DFT results

Cs₄HClBr₂ (space group P2/m), substitutional iodine impurity at the chlorine site, 1 in 4 by SevenNet-l3i5+D3(BJ) (machine-learned potential) -> substitution energy E_sub 0.90 eV
NpAu₂Si₂(100) slab (space group I4/mmm), 8.3 Å film by PBEsol -> average nearest-neighbour interatomic distance 2.536 Å, height difference between the highest and lowest nuclei in the film 6.392 Å, minimum atomic pair distance r_min 2.301 Å
Zr₃NiCu₂Al₃ (space group P31m), neutral native copper interstitial, 27-atom cell, from the pure elements by OFR2 (remark: doubtful: it includes the strain energy of another functional's geometry) -> formation enthalpy 2.53 eV
MgAg2SiS4 (space group I-42m), neutral Mg-on-Si antisite, 32-atom cell, from the pure elements by r2SCAN -> formation enthalpy 0.87 eV